Simulation summary

Compound; Symmetry; Case; Functional; IP [eV]
antimony(III) sulfide; R-3m; 2D sheet, 3 layers; PBE+D3(BJ); 5.51